Calculated properties

Task: estimate the r²SCAN result for the Σ3 (112)[1-10] symmetric tilt CSL boundary in CsCl-type NiAl with Ni substituted by Ti (substituting for Ni 2.4 Å from the boundary plane, one solute atom per 0.80 nm²) (remark: not checked against measurements).
Answer: impurity segregation energy with respect to a substitutional lattice site in bulk NiAl (negative if bound) -0.12 eV